DFT results

According to DFT (r2SCAN), Ga2AlInO6 (space group R3) (remark: doubtful: it includes the strain energy of another functional's geometry) has a ΔE_mix vs. R-3 GaAlO3 and R-3 GaInO3 of 29.89 meV/atom.